Calculated properties

Within LDA, Br substituting for S (Br$_\text{S}$) (3-fold site) in a sheet of bismuth(III) sulfide (1/18 substitution) (remark: doubtful: it includes the strain energy of another functional's geometry) is found to have a ΔE$_{sub}$ of -0.4 eV. Within r2SCAN, Cs$_2$AgAlCl$_6$ (space group Fm$\bar{3}$m, No. 225) is found to have a calculated largest gap near E$_F$ of 2.821 eV and a calculated highest occupied to lowest unoccupied eigenvalue gap of 2.821 eV.